When ordered Si0.5Ge0.5 in Pmma is calculated with AM05, the atomic volume is 21 Å^3/atom.